Simulation summary

compound & symmetry & case & method & result \\
\hline
SnSSe & C2/m & freestanding sheet, 1-layer-thick film & PBE+D3(BJ) & cleavage energy 0.3 J/m2 \\
CdI2-type SnSe2 & - & freestanding sheet, 2-layer & vdW-DF-cx & ionization potential 6.0 eV \\
CaCd2C3N6 & C2/m & (0 1 0) slab, 10.7 Å slab & DFT-r2SCAN & calculated band gap 2.9 eV \\
Ni2GeO4 & Fd-3m & - & DFT-PBE & formation energy -1.1 eV/atom \\